Simulation summary

DFT-r2SCAN gives cubic Lu2ZnO4 in Fd-3m an occupation n_5d per Lu atom of 1.3, a band center ε_5d − E_VBM of occupied Lu states of -2.69 eV, an occupation n_4f per Lu atom of 14, a band center ε_4f − E_VBM of occupied Lu states of -1.76 eV, an occupation n_3d per Zn atom of 10 and a band center ε_3d − E_VBM of occupied Zn states of -4.61 eV.
DFT-r2SCAN predicts that HfV6Ge6 in P6/mmm has an occupation n_4p per Ge atom of 2.9 and a Ge 4p-band center vs. EF (occupied states) of -3.51 eV.
r2SCAN+U predicts that MnSnGeO5 in C2/c has an occupation n_3d per Mn atom of 5.1, a band center ε_3d − E_VBM of occupied Mn states of -2.30 eV, an occupation n_5s per Sn atom of 0.6, a band center ε_5s − E_VBM of occupied Sn states of -7.18 eV, an occupation n_5p per Sn atom of 0.9 and a band center ε_5p − E_VBM of occupied Sn states of -4.59 eV.
r2SCAN+rVV10 gives RhV2Te6 in C2/m an occupation n_5p per Te atom of 4.2 and a Te 5p-band center vs. EF (occupied states) of -3.12 eV.
r2SCAN+rVV10 predicts that monoclinic FeH3C4PO4 in Cc has an occupation n_3d per Fe atom of 6.9, a band center ε_3d − E_VBM of occupied Fe states of -2.01 eV, an occupation n_1s per H atom of 0.8, a band center ε_1s − E_VBM of occupied H states of -4.86 eV, an occupation n_2p per C atom of 2.2 and a band center ε_2p − E_VBM of occupied C states of -5.74 eV.
r2SCAN+rVV10 gives LiHCO3 in P-1 an occupation n_1s per H atom of 0.4, a band center ε_1s − E_VBM of occupied H states of -8.50 eV, an occupation n_2p per C atom of 1.4, a band center ε_2p − E_VBM of occupied C states of -6.01 eV, an occupation n_2p per O atom of 4.8 and a band center ε_2p − E_VBM of occupied O states of -3.39 eV.
r2SCAN+rVV10 predicts that monoclinic C11H14N4O9 in P21 has an occupation n_2p per N atom of 2.4 and a band center ε_2p − E_VBM of occupied N states of -7.53 eV.
r2SCAN+rVV10 predicts that monoclinic Fr3RhO3 in P21/m has an occupation n_4d per Rh atom of 7.4, a band center ε_4d − E_VBM of occupied Rh states of -3.04 eV, an occupation n_2p per O atom of 5.0 and a band center ε_2p − E_VBM of occupied O states of -3.73 eV.
r2SCAN+rVV10 predicts that monoclinic Ba2LaAl2As4 in C2/m has an occupation n_4s per As atom of 1.6, an As 4s-band center vs. EF (occupied states) of -11.49 eV, an occupation n_4p per As atom of 4.2 and an As 4p-band center vs. EF (occupied states) of -3.51 eV.
DFT-r2SCAN gives trigonal Rb2K6Au2O in P-31m an occupation n_2p per O atom of 5.4 and an O 2p-band center vs. EF (occupied states) of -2.16 eV.
DFT-r2SCAN gives monoclinic Sc6SnP2S3 in C2/m an occupation n_3d per Sc atom of 1.9, a Sc 3d-band center vs. EF (occupied states) of -3.18 eV, an occupation n_5s per Sn atom of 1.4, a Sn 5s-band center vs. EF (occupied states) of -7.71 eV, an occupation n_5p per Sn atom of 3.2 and a Sn 5p-band center vs. EF (occupied states) of -2.06 eV.
r2SCAN+rVV10 gives monoclinic Y6Sn2BiTe3 in C2/m an occupation n_4d per Y atom of 2.0, an Y 4d-band center vs. EF (occupied states) of -2.81 eV, an occupation n_5s per Sn atom of 1.4, a Sn 5s-band center vs. EF (occupied states) of -7.41 eV, an occupation n_5p per Sn atom of 3.3 and a Sn 5p-band center vs. EF (occupied states) of -1.76 eV.
DFT-r2SCAN predicts that rhombohedral CsNa2TlF6 in R3 has an occupation n_2p per F atom of 5.7 and a band center ε_2p − E_VBM of occupied F states of -0.97 eV.
DFT-r2SCAN gives monoclinic SbP4O12 in C2/c an occupation n_5s per Sb atom of 1.3, a Sb 5s-band center vs. EF (occupied states) of -7.93 eV, an occupation n_5p per Sb atom of 1.1, a Sb 5p-band center vs. EF (occupied states) of -8.14 eV, an occupation n_3p per P atom of 1.0 and a P 3p-band center vs. EF (occupied states) of -7.31 eV.
DFT-r2SCAN gives Ti8NiRh3 in P4/mmm an occupation n_3d per Ti atom of 2.9, a Ti 3d-band center vs. EF (occupied states) of -1.65 eV, an occupation n_3d per Ni atom of 8.8, a Ni 3d-band center vs. EF (occupied states) of -2.50 eV, an occupation n_4d per Rh atom of 8.3 and a Rh 4d-band center vs. EF (occupied states) of -3.45 eV.
DFT-r2SCAN predicts that monoclinic Ca2MgPt2Sn3 in Cm has an occupation n_5d per Pt atom of 9.2, a Pt 5d-band center vs. EF (occupied states) of -3.61 eV, an occupation n_5s per Sn atom of 1.6, a Sn 5s-band center vs. EF (occupied states) of -7.66 eV, an occupation n_5p per Sn atom of 3.2 and a Sn 5p-band center vs. EF (occupied states) of -3.12 eV.
r2SCAN+rVV10 predicts that orthorhombic BiSb3 in Pmm2 has an occupation n_5p per Sb atom of 3.2 and a Sb 5p-band center vs. EF (occupied states) of -3.12 eV.
DFT-r2SCAN gives monoclinic Pt2SnGe2 in C2/m an occupation n_4s per Ge atom of 1.4, a Ge 4s-band center vs. EF (occupied states) of -9.08 eV, an occupation n_4p per Ge atom of 2.6 and a Ge 4p-band center vs. EF (occupied states) of -4.40 eV.
r2SCAN+U predicts that SrFeF6 in R-3m has an occupation n_3d per Fe atom of 5.4, a Fe 3d-band center vs. EF (occupied states) of -6.05 eV, an occupation n_2p per F atom of 5.6 and a F 2p-band center vs. EF (occupied states) of -2.88 eV.
DFT-r2SCAN gives monoclinic Mg3InSn in P21/m an occupation n_5s per In atom of 1.6, an In 5s-band center vs. EF (occupied states) of -5.49 eV, an occupation n_5p per In atom of 3.1, an In 5p-band center vs. EF (occupied states) of -2.73 eV, an occupation n_5s per Sn atom of 1.8 and a Sn 5s-band center vs. EF (occupied states) of -7.08 eV.
DFT-r2SCAN gives Sr2Pt4ZnAs3 in P-4m2 an occupation n_4p per As atom of 3.8 and an As 4p-band center vs. EF (occupied states) of -4.39 eV.
DFT-r2SCAN gives orthorhombic MgMn4P2 in Cmmm an occupation n_3d per Mn atom of 5.7, a Mn 3d-band center vs. EF (occupied states) of -2.93 eV, an occupation n_3p per P atom of 4.1 and a P 3p-band center vs. EF (occupied states) of -4.78 eV.
r2SCAN+rVV10 predicts that monoclinic Rb3ThPu2Te6 in C2/m has an occupation n_4p per Rb atom of 6.0, a Rb 4p-band center vs. EF (occupied states) of -12.58 eV, an occupation n_6d per Th atom of 2.4, an occupation n_5f per Th atom of 0.6, a Th 5f-band center vs. EF (occupied states) of -2.53 eV and an occupation n_6d per Pu atom of 1.8.
DFT-r2SCAN gives hexagonal BaCaGa2Si2 in P63/mmc an occupation n_3p per Si atom of 3.3 and a Si 3p-band center vs. EF (occupied states) of -3.05 eV.
DFT-r2SCAN gives monoclinic NaLiRhF5 in C2/c an occupation n_4d per Rh atom of 7.1, a band center ε_4d − E_VBM of occupied Rh states of -2.00 eV, an occupation n_2p per F atom of 5.6 and a band center ε_2p − E_VBM of occupied F states of -4.35 eV.
r2SCAN+U predicts that triclinic Ca2MnAl2Si4BO16 in P-1 has an occupation n_3d per Mn atom of 5.2, a band center ε_3d − E_VBM of occupied Mn states of -2.00 eV, an occupation n_3p per Al atom of 0.7, a band center ε_3p − E_VBM of occupied Al states of -5.16 eV, an occupation n_3p per Si atom of 0.9 and a band center ε_3p − E_VBM of occupied Si states of -5.48 eV.
r2SCAN+U gives monoclinic Sr2TiMoO6 in C2/m an occupation n_3d per Ti atom of 2.0, a band center ε_3d − E_VBM of occupied Ti states of -4.58 eV, an occupation n_4d per Mo atom of 3.8, a band center ε_4d − E_VBM of occupied Mo states of -4.08 eV, an occupation n_2p per O atom of 5.1 and a band center ε_2p − E_VBM of occupied O states of -3.71 eV.
DFT-r2SCAN predicts that FePd12Ga3 in P4/mmm has an occupation n_4p per Ga atom of 2.0 and a Ga 4p-band center vs. EF (occupied states) of -3.84 eV.
DFT-r2SCAN predicts that orthorhombic La2Au4Al3 in Cmce has an occupation n_5d per La atom of 2.3, a La 5d-band center vs. EF (occupied states) of -2.70 eV, an occupation n_4f per La atom of 0.2, a La 4f-band center vs. EF (occupied states) of -2.34 eV, an occupation n_5d per Au atom of 9.5 and an Au 5d-band center vs. EF (occupied states) of -5.31 eV.
DFT-r2SCAN gives rhombohedral RbAl(SeO3)(SeO4) in R-3m an occupation n_4p per Rb atom of 6.0, a band center ε_4p − E_VBM of occupied Rb states of -8.13 eV, an occupation n_3p per Al atom of 0.8, a band center ε_3p − E_VBM of occupied Al states of -5.59 eV, an occupation n_4p per Se atom of 1.8 and a band center ε_4p − E_VBM of occupied Se states of -5.23 eV.
r2SCAN+rVV10 gives triclinic C24H18N10O10 in P-1 an occupation n_2p per N atom of 2.9 and a band center ε_2p − E_VBM of occupied N states of -5.42 eV.
DFT-r2SCAN gives rhombohedral Au6In2Si in R-3m an occupation n_3p per Si atom of 3.1 and a Si 3p-band center vs. EF (occupied states) of -4.86 eV.